Computed values

Within HSE06, Ga on Sn's site next to N on O's site in rutile SnO2 (space group P42/mnm) (charge -1, spin 1/2, about C2v symmetry, nucleus: Sn with 5 O at 2.07 to 2.09 Å and 1 N at 2.11 Å, 2.11 Å from the atom with the most spin, mean of 2 alike) (remark: the isotropic part lacks core polarization) is found to have an isotropic ¹¹⁹Sn hyperfine coupling constant A_iso of 437 MHz and a ¹¹⁹Sn dipolar hyperfine coupling T (A∥ = a_iso + 2T) of 11.1 MHz.